{"compound": "AlGaIn2N4", "space_group": "#82", "method": "DFT (PBEsol)", "electron effective mass m* [m0]": 0.12}
{"compound": "ordered ZnS0.2Te0.8", "space_group": "#82", "method": "DFT (PBEsol)", "electron effective mass m* [m0]": 0.10}
{"compound": "F5InZn", "space_group": "#15", "method": "r2SCAN meta-GGA", "electron effective mass m* [m0]": 0.45}
{"compound": "Ba2MgS4Sr", "space_group": "#10", "method": "HSE06 hybrid DFT", "electron effective mass m* [m0]": 0.45}
{"compound": "AgBa2FO2", "space_group": "#166", "method": "DFT (PBEsol)", "remark": "doubtful", "electron effective mass m* [m0]": 0.94}
{"compound": "CaCu2Se2", "space_group": "#164", "method": "HSE06 hybrid DFT", "electron effective mass m* [m0]": 0.16}
{"compound": "K4TlF5", "space_group": "I4", "method": "DFT (PBEsol)", "electron effective mass m* [m0]": 1.04}
{"compound": "Ba3BeN2S", "space_group": "#123", "method": "LAK", "remark": "doubtful", "electron effective mass m* [m0]": 0.49}